First-principles data

- ZnGa2S4 (space group Pnma): HSE06+D3 cell volume per atom 20.7 Å3/atom
- Ba6Ti4Nb4O19 (space group #38): DFT-r2SCAN volumetric mass density 6.20 g/cm³, E_compound − E_competing phases 38 meV per atom, E_coh 6.48 eV atom⁻¹, N(EF) 0.13 per eV per atom
- Hf3Ni3Sb4 (space group #220), neutral Ni vacancy defect, Ni-rich: DFT-r2SCAN E_f 1.33 eV
- Ga2GeO5 (space group #174): DFT-r2SCAN Wulff-averaged surface energy 0.64 J/m2, Wulff area ratio A_{hkl}/A_total for the dominant form 78 %, ECS flatness 1, degree of elongation of the equilibrium particle shape 3.29, Wadell sphericity of the Wulff polyhedron 0.79, nanoparticle formation energy (size 5 nm) -1.839 eV atom⁻¹
- CuCd2GaS4 (space group #8): DFT-HSE06 calculated smallest valence-to-conduction band separation at the same k-point 1.27 eV, calculated band gap including spin-orbit coupling 1.25 eV, volumetric mass density 4.39 g/cm³, E_compound − E_competing phases 67 meV per atom
- CuAl2O3(OH) (space group #14): DFT-HSE06 calculated band gap 4.06 eV
- HgMo2Se4 (space group #164): DFT-r2SCAN volumetric mass density 7.41 g/cm³, E_compound − E_competing phases 7 meV per atom, E_coh 3.75 eV atom⁻¹
- Rb2Mo3Tc3Sb3Se3 (space group P-6): r²SCAN+rVV10 E_f -0.45 eV atom⁻¹
- příbramite (CuSbSe2) (space group Pnma): optB86b-vdW volumetric mass density 6.13 g/cm³, E_compound − E_competing phases 62 meV per atom
- BiNbO5 (space group #9), (20-1) surface plane: DFT-r2SCAN surface energy σ 0.67 J/m2
- Na2Ni2Mo3O12 (space group #33), elements: metals: r²SCAN+U ΔE for the lowest-energy site swap of two unlike atoms 0.12 eV
- Cu3MoAsSe3 (space group R3m): DD-r²SCANH with spin-orbit coupling calculated band gap 1.33 eV
- pyrochlore Ho2Ge2O7, (331) surface plane: DFT-r2SCAN (remark: may be polar) surface energy σ 1.63 J/m2
- YScC (space group #146): DFT-r2SCAN (remark: the magnetic order is undecided) magnetic moment per atom 0.16 Bohr magnetons per atom
- Sr24Si7O36(SeO4) (space group #3): DFT-HSE06 calculated band gap 3.89 eV
- MnV2F12 (space group #4): r²SCAN+U+rVV10 volumetric mass density 3.46 g/cm³, E_compound − E_competing phases -1 meV per atom
- NbOs (space group #123): DFT-r2SCAN volumetric mass density 14.66 g/cm³, E_compound − E_competing phases 77 meV per atom, E_coh 7.45 eV atom⁻¹, N(EF) 0.97 per eV per atom
- SrB2O2S2 (space group #15): DFT-r2SCAN cell volume per atom 19.0 Å3/atom
- MgBeTe2 (space group I-42d), interstitial H: r²SCAN+rVV10, against HSE06's band edges donor ionisation energy (EC − ED) 1.88 eV, acceptor level above the VBM 0.98 eV, trap depth of the deepest defect level, relative to the nearest band edge 0.98 eV, defect formation energy of interstitial hydrogen in the +1 charge state for EF at the top of the valence band 1.00 eV
- Ti3Ag2N2 (space group #166): DFT-r2SCAN G 64 GPa, Young's modulus E 169 GPa
- ordered Hg0.25Zn0.75S (space group #186): r²SCAN+rVV10 cell volume per atom 20.8 Å3/atom
- CaNi8Zn11Ge4 (space group #44): r²SCAN+rVV10 cell volume per atom 13.3 Å3/atom
- KTcO4 (space group #60): DFT-HSE06 calculated smallest valence-to-conduction band separation at the same k-point 4.75 eV
- RhTe (space group #194): r²SCAN+rVV10 G 40 GPa, Young's modulus E 111 GPa
- AgCl (space group Cmcm): DFT-HSE06 calculated smallest valence-to-conduction band separation at the same k-point 2.55 eV; vs expt.: AgCl (Fm-3m): smallest direct gap 5.15 eV (single crystal, direct transition at zone centre)
- Mg2Rh2Hg (space group #63): DFT-r2SCAN volumetric mass density 8.86 g/cm³, E_compound − E_competing phases 70 meV per atom, E_coh 3.27 eV atom⁻¹, N(EF) 0.42 per eV per atom
- Hf5Pd3 (space group #123), (110) surface plane: DFT-r2SCAN surface energy σ 1.85 J/m2
- In2SiB6O12 (space group R-3), (0001) surface: DFT-r2SCAN IE (semilocal DFT) 5.60 eV, electron affinity at the semilocal level 1.68 eV
- ordered GeSe0.5S0.5 (space group #11): r²SCAN+rVV10 volumetric mass density 4.76 g/cm³, E_compound − E_competing phases 30 meV per atom, E_coh 3.72 eV atom⁻¹
- CeGaO3 (space group Pnma): DFT-r2SCAN cell volume per atom 11.7 Å3/atom
- Hf3Os4Ga (space group Im-3m): DFT-r2SCAN compression modulus 239 GPa
- K2S11 (space group C2): r²SCAN+rVV10 volumetric mass density 2.08 g/cm³, E_compound − E_competing phases 50 meV per atom, E_coh 3.08 eV atom⁻¹